Simulation summary

amorphous phase of Hf₂Si₂O₅N₂, reaction Si-N + HBr → Si-Br + H-N of one molecule with one Si-N bond, at one Si–N bond (1.78 Å) chosen for its low-lying transition state, where the attacked Si has 2 O and 2 N neighbors and the leaving N has 1 Si and 3 Hf, at 98°, 112° and 136° to the bond | r2SCAN on r2SCAN+rVV10 geometries (remark: the same calculation in r2SCAN+rVV10 missed its lab check on reaction energies; a learned potential made the glass; other bonds change too; the search is unsure in glasses with a metal) | net reaction energy E_rxn (reference: molecule in vacuum and empty glass matrix, negative values favorable): 0.56 eV
ordered Hf₀.₅Zr₀.₅O₂ (Pc, #7), pair made of a Zr vacancy and W on the Hf site, polar orthorhombic phase, alternating Hf/Zr (001) layers, charge state -1, S = 1/2, approximately C1 symmetry | HSE06 (remark: this charge is never the stable one) | net unpaired spin on all hafnium atoms combined: 0.00 electrons | net unpaired spin on all oxygen atoms combined: 1.02 electrons | net unpaired spin on all tungsten atoms combined: 0.00 electrons | net unpaired spin on all zirconium atoms combined: -0.02 electrons
(101) surface of α-cristobalite SiO₂ with 4.9 Q³ silanols/nm², band of the O-H stretch of OH bonded to Hf (one mode per cell) at the reacting site before the step O-HfCl2(OH)* + H2O → O-HfCl(OH)2* + HCl (earlier: HfCl4 binds at O-H and loses Cl as HCl, then H2O replaces the grafted group's Cl with OH, releasing HCl), cell area 1.6 nm² | r2SCAN+rVV10 (remark: such values missed their lab check in r2SCAN+rVV10) | harmonic vibrational wavenumber ν̃: 3805 1/cm | anharmonic frequency (Morse estimate): 3621 1/cm | harmonic frequency with H replaced by D: 2769 1/cm
bare Ru(0001) surface, C atom (bonded to 3 H and N; one of 3 alike) of intact adsorbed AlH3(NMe3), at a coverage of 0.99/nm² | RPBE ΔSCF on r2SCAN+rVV10 geometries (remark: its lab check passed, but had no case like this; the hole is probably overscreened in this small cell; a charge-transfer final state, so the main line may lie higher) | E_B(C 1s) (E_F = 0, calibrated to one experimental line): 287.46 eV